CuBSe2(110)/MgO(100) interface by r2SCAN+rVV10 → separation work 0.307 J/m², closest atomic contact across the interface 2.91 angstrom, interface dipole 0.0411 eV
Mo(110)/PtS2(0001) interface by r2SCAN+rVV10 (remark: this method failed a lab check: work of separation) → separation work 2.21 J/m²
BeSe(110)/AlN(10-10) interface, fit 2 by r2SCAN+rVV10 → separation work 1.98 J/m², closest atomic contact across the interface 1.64 angstrom, interface dipole 1.04 eV
PtIn2(111)/α-W(111) interface by r2SCAN+rVV10 → separation work 4.16 J/m², closest atomic contact across the interface 2.78 angstrom, contact potential difference 0.0311 eV